ordered Hf₀.₅Zr₀.₅C (R3̄m) ((0001) biaxial strain, ε = +1%) was studied in PET-MAD-S 1.6 (machine-learned potential) (remark: without LO-TO splitting), where its ω_max(Γ) equals 656 1/cm.